First-principles data

Compound & Case & Theory & Remark & Result \\
\hline
P on the W site at the coincidence interface between tetragonal WSi2(110) and N-terminated TiN(111) & 1 solute per 0.71 nm², 4:9 surface unit cell match, twist angle 0.2°, TiN strain 1.2% and 0.4% & DFT-r2SCAN & not checked against measurements; an idealized interface, with no sites tried inside the TiN; the solute relaxes over 1 Å off that site & energy of the solute at its most stable segregation site minus that on a substitutional site in bulk WSi2 -4.70 eV \\
substitutional P on Si sites at the (114)[1-10] symmetric tilt grain boundary of C11b-WSi2 & solute swapped for a Si atom 0.7 Å from the plane of the boundary, one per 0.82 nm² of boundary area & DFT-r2SCAN & not checked against measurements & E_seg relative to a substitutional site in bulk WSi2 (negative if bound) -0.35 eV \\